First-principles data

According to RPBE at r²SCAN's lattice, a silicon dopant on an aluminum site (Si_Al) in corundum (Al2O3) (charge -1, C3 symmetry, atom: the defect's Si, with 3 O as neighbours) has a highest single-atom vibrational wavenumber with all other atoms frozen of 540 cm⁻¹.

According to r²SCAN, interstitial F next to interstitial F in diamond cubic Si in Fd-3m (charge 0, C2h symmetry, atom: the other of the defect's two F, with 2 Si as neighbours) (remark: further local modes may be missing) has a highest single-atom vibrational wavenumber with all other atoms frozen of 470 cm⁻¹, an Einstein-oscillator wavenumber ν̃_E for one atom vibrating along its second-stiffest axis in an otherwise rigid lattice of 375 cm⁻¹ and an Einstein wavenumber along the softest principal axis (all other atoms fixed) of 147 cm⁻¹.

According to PBEsol at r²SCAN's lattice, the sodium-aluminum pair (Na_i–Al_Si) in alpha-quartz SiO2 (charge 0, C1 symmetry, atom: the defect's Al, with 4 O as neighbours) has a highest single-atom vibrational wavenumber with all other atoms frozen of 611 cm⁻¹.

At the HSE06 at r²SCAN's lattice level, the titanium-sulfur pair (Ti_Si–S_C) in 4H-SiC (4H polytype, charge 0, C3v symmetry, atom: the defect's S, with 3 Si and 1 Ti as neighbours) shows a highest single-atom vibrational wavenumber with all other atoms frozen of 414 cm⁻¹.